Calculated properties

gaseous W(vtms)(CO)4 (name: tetracarbonyl(vinyltrimethylsilane)tungsten) was studied in ωB97M-V//ωB97X-D3(BJ), where its weight of W-centered 5d orbitals in the vertical-ionization hole orbital equals 61 %, its weight of O-centered 2p orbitals in the vertical-ionization hole orbital equals 18 %, its weight of C-centered 2p orbitals in the vertical-ionization hole orbital equals 17 % and its rms radius of the orbital vacated by ionization without geometry relaxation equals 1.9 Å.
Within r²SCAN+rVV10//rev-vdW-DF2, the reaction AlH(N(CH3)3)* → Al(N(CH3)3)* + H* on Al-terminated D023-ZrAl3(110) (remark: the same calculation in rev-vdW-DF2 missed its lab check) is found to have an activation barrier relative to the adsorbed reactant of 0.41 eV.
K on In's site in zinc-blende InP [F-43m] (charge -2, K relaxed off the site, no free-carrier scattering, 1e20 defects/cm³) was studied in PBEsol (partly with r²SCAN force constants) + T-matrix and Boltzmann transport (remark: the same calculation in r2SCAN missed its lab check on dopants that give free carriers; the defect's scattering is probably a little low), where its average inverse relaxation time for phonon-defect scattering at 0.5 THz (force-constant change ΔK only) equals 0.42 ns⁻¹, its average inverse relaxation time for phonon-defect scattering at 1 THz (force-constant change ΔK only) equals 170 ns⁻¹, its average inverse relaxation time for phonon-defect scattering at 1.5 THz (force-constant change ΔK only) equals 98 ns⁻¹, its average inverse relaxation time for phonon-defect scattering at 2 THz (force-constant change ΔK only) equals 77 ns⁻¹ and its average inverse relaxation time for phonon-defect scattering at 3 THz (force-constant change ΔK only) equals 20 ns⁻¹.
Within RPBE, La at the coincidence interface of Cu(111) with bcc Ta(110) (one solute atom per 0.78 nm², matched at 14:10 surface cells, rotated by 10.2°, Ta strained by 3.1% and -2.7%) (remark: not checked against measurements; an idealized interface, with no sites tried inside the Ta) is found to have a segregation energy at the most stable site, relative to a substitutional site in bulk Cu (negative = favorable segregation) of -0.92 eV.
A defect pair of carbon replacing boron and carbon replacing nitrogen in c-boron nitride (charge 0, atom: C with 1 C at 1.50 Å and 3 N at 1.53 Å, part of the defect) was studied in PBEsol ΔSCF on r²SCAN geometries (remark: such values missed their lab check), where its C 1s core-level shift with respect to C_N in the -1 charge state equals 7.40 eV.
Within HSE06-D3(BJ)//r²SCAN+rVV10, the etch step *Al + *NH + HF(g) + H2O(g) → *Al-F + *NH-H + H2O(g) (HF splitting its H-F bond over Al and NH, with H2O as the proton's relay) on (10-10) surface of AlN with one OH bonded to each outermost aluminum atom and one H to each outermost nitrogen atom (0.93 nm² cell) (remark: the surface is metastable, as it has a lower form) is found to have a theoretical band gap of the thin slab before the reaction step, including surface states of 5.85 eV, a highest occupied level of the slab relative to the vacuum level before reaction of -7.55 eV and a vacuum-referenced lowest unoccupied eigenvalue of the slab prior to the step of -1.69 eV.
Cobalt replacing gallium in alpha-gallium sesquioxide was studied in DFT-HSE06 (remark: this method missed its lab check on levels), where its full width at half maximum of the emission band at room temperature for electron capture at charge +1 equals 0.59 eV.
The band of the O-H stretch of hydrogen-bonded OH bonded to Si (the lower in wavenumber of 2 such; one mode per cell) at the reacting site before the step O-H* + SiMe3(OEt) → O-SiMe2(OEt)* + CH4 on a-SiO2 with 4.1 surface OH sites per nm² (1.5 nm² cell) was studied in DFT-PBEsol (remark: such values missed their lab check in r2SCAN+rVV10; one small patch, and a learned potential made the glass), where its ν̃_harm equals 3166 cm-1.
Within DFT-r2SCAN, an In atom (bonded to 5 O at 2.03 to 2.46 Å) in amorphous InGaZnO_x (In/Ga/Zn molar ratio 2/1/2) (defect-free, quenched sample 6) (remark: such values missed their lab check, which had only other elements; a learned potential made the glass) is found to have a QCC C_Q for In-115 of -311 MHz and an electric-field-gradient (EFG) asymmetry η of 0.59.
Within ωB97M-V/SMD//B3LYP-D4, the aqueous cleavage of the Si-Si bond of SiF-Si at a corner of a ten-atom cage cut from silicon and capped with H, as on a (111) face (a cluster model of silicon) by F⁻ with NH4⁺ (3 further explicit waters, etchant at 1 mol/L, its parts already together, associative path) (remark: this method missed its lab check) is found to have a Gibbs free energy of association of the separated reactants into the reactant complex at 25 °C of 29.9 kJ mol⁻¹, a free energy of the Si–F bond-forming transition state TS1 relative to the isolated reactants at 25 °C of 32.8 kJ mol⁻¹, a G_rel of the 1st intermediate (adduct, T = 25 °C, referenced to separated reactants) of 24.1 kJ mol⁻¹, a Gibbs energy of the second transition state relative to the separated reactants (Si-O forms and Si-Si breaks, 25 °C) of 74.0 kJ/mol, a Gibbs free energy change at 25 °C from the separated reactants to the second intermediate, with the bond broken and a new group bonded to the central atom of 68.0 kJ mol⁻¹ and a Gibbs free energy change at 25 °C from the isolated reactants to the third transition state (transfer of hydrogen) of 69.1 kJ mol⁻¹.
Within PBEsol (partly with r²SCAN force constants) + T-matrix and Boltzmann transport, platinum replacing gallium in zinc-blende gallium monoarsenide [F-43m] (charge +1, no free-carrier scattering, 1e20 defects/cm³) (remark: the same calculation in r2SCAN missed its lab check on dopants that give free carriers; rough, as its electronic state depends on the k-points; the force constants are rough; sensitive to a small gap between the defect's levels) is found to have an avg. phonon-defect scattering rate (ΔM only, f = 0.5 THz) of 0.049 ns⁻¹, an avg. phonon-defect scattering rate (ΔM only, f = 1 THz) of 1.6 ns⁻¹, an avg. phonon-defect scattering rate (ΔM only, f = 1.5 THz) of 51 ns⁻¹, an avg. phonon-defect scattering rate (ΔM only, f = 2 THz) of 39 ns⁻¹, an avg. phonon-defect scattering rate (ΔM only, f = 3 THz) of 22 ns⁻¹ and an avg. phonon-defect scattering rate (ΔM only, f = 4 THz) of 14 ns⁻¹.
Within optB88-vdW//rev-vdW-DF2, Ir(CO)_ads → Ir_ads + CO_ads on iridium (100) (remark: the same calculation in rev-vdW-DF2 missed its lab check) is found to have an activation barrier relative to the adsorbed reactant of 0.49 eV.
the reaction N2H4* + I* → NH2NH* + HI* on Cu(111) was studied in RPBE//rev-vdW-DF2 (remark: the path's real top is probably higher; a lower minimum lies just before the saddle; only an estimate, as no saddle converged), where its activation barrier with respect to the separately adsorbed reactants equals 1.98 eV.
Within DFT-r2SCAN, Ti diffusion along the coincidence interface of Ru(0001) with N-terminated TiN(111) (matched at 16:13 surface cells, rotated by 13.9°, TiN strained by 0.3% and 0.3%) (remark: this method missed its lab check; an idealized interface) is found to have a [2-1-10] diffusion activation energy, migration plus any defect formation of 3.59 eV, a [01-10] diffusion activation energy, migration plus any defect formation of 3.59 eV, an activation energy in the easiest direction minus the bulk value of -1.47 eV and a minimum Qgb plus segregation energy, relative to lattice diffusion of -3.64 eV.
An O atom (bonded to 1 In, 1 Ga and 1 Zn; 2.68 Å from the defect) at an O vacancy (charge +2; the missing O was bonded to 1 In, 1 Ga and 1 Zn; nearest metals In at 2.1 Å, Zn at 2.3 Å, Ga at 2.6 Å, Ga at 3.7 Å and Ga at 3.9 Å) in amorphous InGaZnO_x (In/Ga/Zn molar ratio 1/2/1) was studied in DFT-r2SCAN (remark: such values missed their lab check; a learned potential made the glass), where its ¹⁷O quadrupole coupling constant (C_Q) equals 5.24 MHz and its electric-field-gradient (EFG) asymmetry η equals 0.64.
Within ωB97X-D3(BJ), the transition state of the gas-phase abstraction Ni(Me-amd)2 + CH3 → Ni(CH3NC(CH3)NCH2)(Me-amd) + CH4 (doublet path; Me-amd: N,N'-dimethylacetamidinate) is found to have a magnitude of ν_imag of 1431 cm-1, a Hirshfeld charge of the first reactant fragment of 0.04 e and a net spin population on the first reactant fragment of 0.42.
A Ga atom (bonded to 5 O at 1.90 to 2.04 Å) in amorphous In-Ga-O with In:Ga = 1:5 (defect-free, quenched sample 7) was studied in DFT-r2SCAN (remark: such values missed their lab check; a learned potential made the glass), where its ⁷¹Ga QCC (C_Q) equals 22.2 MHz and its electric-field-gradient (EFG) asymmetry η equals 0.61.
the entrance-channel complex of the gas-phase GaH2F + AlH3 → GaH3 + AlH2F exchange reaction (singlet) was studied in PBE0-D3(BJ)//ωB97X-D3(BJ) (remark: not checked against measurements), where its enthalpy relative to the separated reactants at 298 K equals -111.4 kJ mol⁻¹.
the gas-phase reaction Ru(Me-amd)2(CO)2 → Ru(Me-amd)2(CO) + CO (Me-amd: N,N'-dimethylacetamidinate) was studied in a collision-limit estimate on CCSD(T)//PBE0-D3(BJ) with Lindemann falloff (remark: not checked against measurements), where its log10(k_max / s⁻¹) at 300 °C in 100 Pa N2, with k_max an upper bound on the rate constant equals 2.7.
Within DFT-r2SCAN, Sc- and H-doped o-HfO2 (Pca2₁), Sc on 3.12% of cation sites and H on 1.56% of anion sites (stress-free, one quasi-random Hf31ScO63H cell, uniform polarization reversal through the tetragonal structure) (remark: not checked against measurements) is found to have a polarization switching barrier of 81.7 meV per formula unit, a ΔE between final and initial polarization states, E_final − E_initial, with dopants kept on their original sites of 2.8 meV per formula unit and a Ps = ΔP/2 along the c axis of 51.0 μC/cm2.
the first intermediate in the aqueous cleavage of the B-O bond of BF2-OSi(OH)3 (a cluster model of borosilicate glass) by HF with H3PO4 (3 further explicit waters, etchant at 1 mol/L, its parts already together, associative path; at this point: adduct) was studied in ωB97M-V/SMD//B3LYP-D4, where its B-O Wiberg bond order (bond to the leaving group) equals 0.73, its q_IAO(central B) equals 1.06 e and its IAO-derived partial atomic charge on the O being displaced equals -0.90 e.
the reactant complex of the gas-phase protolysis TaH3Cp2 + CH3C(O)OH → TaH2(CH3C(O)O)Cp2 + H2 (singlet) was studied in ωB97M-V//ωB97X-D3(BJ) (remark: not checked against measurements), where its enthalpy relative to the separated reactants at 298 K equals -37.6 kJ mol⁻¹.
Within r²SCAN+rVV10 on r²SCAN geometries, Co interstitial in a-Nb2O5 (charge 0, mean over cells' lowest sites) (remark: not checked against measurements; a learned potential made the glass; charge or spin leaves the guest in some cells) is found to have a solution energy referenced to bulk Co of 0.70 eV and an insertion energy relative to an isolated Co atom of -4.20 eV.
An O atom (neighbours In at 2.06 Å (which has 4 O), In at 2.15 Å (6 O), In at 2.29 Å (6 O); 2.64 Å from the defect) at interstitial H (charge -1; as H on metal; nearest metals Zn at 1.8 Å, In at 2.0 Å, In at 2.1 Å, Zn at 2.9 Å and Zn at 2.9 Å) in amorphous In-Zn-O with In:Zn = 1:2 was studied in LAK on r²SCAN geometries (remark: such values missed their lab check; a learned potential made the glass; usually not the lowest form at this charge; includes a lasting rearrangement of the glass), where its ¹⁷O quadrupole coupling constant (C_Q) equals 4.39 MHz and its electric-field-gradient (EFG) asymmetry η equals 0.47.
Within DD-r²SCAN, a defect pair of arsenic replacing nitrogen and an interstitial lithium atom in wurtzite gallium mononitride (in its lowest form at each charge) (remark: not checked against measurements) is found to have a relaxation volume for q = +1, EF at the VBM of 21.6 Å3, a defect relaxation volume in charge state +1 at EF = E_CBM of 27.6 Å3, a slope of defect formation energy vs. (001) biaxial tensile strain, charge state +1, Fermi level at VBM of -444 meV/%, a lowest slope of formation energy vs. tensile strain among defect orientations, uniaxial stress along [100], charge +1, Fermi level at the valence band maximum of -152 meV/% and an upper limit over orientations of the formation energy vs. tensile strain slope, uniaxial stress along [100], charge +1, Fermi energy at the valence band edge of -144 meV/%.
Within DD-PBE0 on HSE06 geometries, a defect pair of lanthanum replacing hafnium and tantalum replacing hafnium in hafnium zirconate [Pc] (polar orthorhombic phase, Hf and Zr in alternate (001) planes, charge +1, spin 1/2, about C1 symmetry, nucleus: Zr with 7 O at 2.03 to 2.29 Å, 4.03 Å from the atom with the most spin) (remark: a lower, rearranged state exists) is found to have a CQ(⁹¹Zr) of 24.3 MHz and a spin density integrated over the atom's Voronoi cell of 0.008 electrons.
extra C atom at an interstitial site near the amorphous Al2O3/amorphous InGaZn4O7 interface (0.1 Å into the amorphous Al2O3 from interface 2, bonded to 2 O + 1 Zn at charge +3, bonded to 1 Ga + 1 O + 1 Zn at charge 0) was studied in DFT-r2SCAN (remark: one site in one model; one charge is only metastable; includes a wider rearrangement of the stack; the same calculation in HSE06 missed its lab check), where its thermodynamic transition level ε(+1/0) relative to the valence band maximum of amorphous InGaZn4O7 equals 1.89 eV.
A surface Ta atom (bonded to H and 10 Ta, and to C of the adsorbate; 0.1 Å above the adsorbate-free surface's top heavy atom; one of 5 alike) beside reacted AlMe3 (split into C2H5Al (on Ta), H (on Ta) and CH3 (on Ta)) on pristine Ta(110) (coverage 0.81 per nm²) was studied in PBEsol ΔSCF on r²SCAN+rVV10 geometries (remark: its lab check passed, but had no case like this; other products may be lower), where its Ta 4f7/2 core-level binding energy (CLBE, Fermi-level reference, aligned to one measured peak) equals 22.00 eV and its binding energy offset of the tantalum 4f7/2 photoemission peak from the substrate's own peak equals 0.44 eV.
A Zn atom (bonded to 4 O; 2.84 Å from the defect) at interstitial H (charge -1; as a hydroxyl; nearest metals Zn at 2.4 Å, Zn at 2.5 Å, Zn at 2.7 Å, Zn at 2.8 Å and Zn at 2.8 Å) in amorphous In-Zn oxide (In:Zn = 1:5) was studied in DFT-r2SCAN (remark: not checked against measurements; a learned potential made the glass; it may ionize in a larger cell; metals trap two of the electrons, and in HSE06 such forms are almost never as stable as charge +1; without the cell's charged background, about 0.2 eV higher per unit of positive charge; with the core hole its sign may differ), where its initial-state ΔBE(Zn 1s) vs. the Zn mean in the defect-free film equals -0.31 eV and its defect-induced initial-state shift in the Zn 1s binding energy of the same atom equals -0.19 eV.
Within rev-vdW-DF2, atomic N adsorbed on Rh(111) precovered with 1.9 (Cp) per nm² (1.57 nm² cell) (remark: this method missed its lab check on clean surfaces; the clean surface's cell may differ in width) is found to have a ΔE_ads relative to the clean surface (positive = weaker adsorption) of 0.01 eV.
Within DFT-PBEsol, the band of the antisymmetric N-H stretch of NH2 bonded to Mo and N (one mode per cell) at the reacting site after the step N2H4 → NHNH2* + H* (N2H4 dissociates at a bond to H) on bare Mo(110) surface (1.1 nm² cell) (remark: such values missed their lab check in r2SCAN+rVV10; the product may have lower forms) is found to have a ν̃_harm of 3354 cm-1.
Within r²SCAN ΔSCF on r²SCAN+rVV10 geometries, a C atom (in C2H5; bonded to 2 H and C, and to Ge of the surface) of the adsorbed product of the step Ge-H* + ZnEt2 → Ge-Et* + ZnHEt on Ge(100)-(2×1) with the dangling bond of every dimer atom saturated by one H (coverage 0.78 per nm²) (remark: not checked against measurements; the product may have lower forms) is found to have a ΔEB(C 1s) versus C bonded to 3 H and C in ZnEt2 vapour of -1.64 eV, an initial-state part of the C 1s shift (relative to C bonded to 3 H and C in gaseous ZnEt2) of 0.90 eV and a final-state (screening) part of the C 1s shift relative to C bonded to 3 H and C in gaseous ZnEt2 of -2.54 eV.